First-principles data

Calculations on a C–H defect pair (C_{O}–H_{i}) in hafnium zirconate [Pc] (polar orthorhombic phase, Hf and Zr in alternate (001) planes, charge -3, on the O site with 2 Hf at 2.13 to 2.25 Å and 2 Zr at 2.13 to 2.26 Å, atom: O with 2 Hf at 2.05 to 2.30 Å, 2 Zr at 2.18 to 2.35 Å and 3 O at 2.47 to 2.52 Å, 2.2 Å from the defect) with HSE06 ΔSCF on r2SCAN geometries (remark: such values missed their lab check) yield a core-level O 1s binding-energy shift (relative to the same site in the perfect crystal) of -0.57 eV and a core-level O 1s binding-energy shift (relative to the mean over O's sites in the perfect crystal) of -0.81 eV.